{"compound": "magnesium yttrium germanide MgY2Ge2", "space_group": "P4/mbm", "method": "BLYP", "electronic density of states near the Fermi level (within about 0.2 eV) [states/eV per atom]": 0.271}
{"compound": "ScB3N4", "space_group": "Imm2", "method": "PBE+D3(BJ)", "electronic density of states near the Fermi level (within about 0.2 eV) [states/eV per atom]": 0.191}
{"compound": "MnFePtCo5 intermetallic", "space_group": "Pmmm", "method": "GGA-PBEsol", "remark": "doubtful", "electronic density of states near the Fermi level (within about 0.2 eV) [states/eV per atom]": 1.474, "electron spin polarization in an energy window around EF [%]": -5.44}
{"compound": "TiSnTe4", "space_group": "P2/m", "method": "PBE+D3(BJ)", "electronic density of states near the Fermi level (within about 0.2 eV) [states/eV per atom]": 0.523, "modulus of rigidity (Hill average) [GPa]": 15.71, "Hill Young's modulus EH [GPa]": 41.36}
{"compound": "In2GeGa2Te5", "space_group": "R3m", "system": "-1.5% biaxial strain in the (0001) plane", "method": "DFT-LDA", "electronic density of states near the Fermi level (within about 0.2 eV) [states/eV per atom]": 0.418}
{"compound": "HfCo3Al2 intermetallic", "space_group": "P6/mmm", "method": "GGA-PBEsol", "electronic density of states near the Fermi level (within about 0.2 eV) [states/eV per atom]": 0.846, "electron spin polarization in an energy window around EF [%]": -31.11, "highest spin moment of any atom [μB]": 0.206}
{"compound": "SmLaRh2Ni2 intermetallic", "space_group": "Imm2", "method": "PBE+U", "electronic density of states near the Fermi level (within about 0.2 eV) [states/eV per atom]": 0.610, "electron spin polarization in an energy window around EF [%]": 14.28, "highest spin moment of any atom [μB]": 5.797}
{"compound": "copper tin oxide CuSnO2", "system": "freestanding sheet", "method": "r²SCAN", "remark": "doubtful", "electronic density of states near the Fermi level (within about 0.2 eV) [states/eV per atom]": 0.211}
{"compound": "titanium cobalt palladium germanide Ti3CoPd2Ge3", "space_group": "Amm2", "system": "+2% uniaxial strain along [001]", "method": "GGA-PBE", "electronic density of states near the Fermi level (within about 0.2 eV) [states/eV per atom]": 0.767, "elastic strain energy [meV atom⁻¹]": 2.340, "σ (uniaxial, tension positive) [GPa]": 2.589}
{"compound": "titanium molybdenum nitride TiMoN2", "space_group": "R-3m", "method": "GGA-PBE", "electronic density of states near the Fermi level (within about 0.2 eV) [states/eV per atom]": 0.555, "mean carrier speed at the Fermi energy [10⁵ m/s]": 5.170}
{"compound": "tantalum tungsten nitride TaWN2", "space_group": "P3m1", "system": "+4.5% biaxial strain in the (0001) plane, other dimensions held", "method": "GGA-PBE", "electronic density of states near the Fermi level (within about 0.2 eV) [states/eV per atom]": 0.736, "mean carrier speed at the Fermi energy [10⁵ m/s]": 2.823, "elastic strain energy [meV atom⁻¹]": 69.58, "direction-averaged in-plane stress σip (positive for tension) [GPa]": 18.00}
{"compound": "simple cubic germanium", "space_group": "Pm-3m", "method": "WC", "electronic density of states near the Fermi level (within about 0.2 eV) [states/eV per atom]": 0.483, "mean carrier speed at the Fermi energy [10⁵ m/s]": 14.15}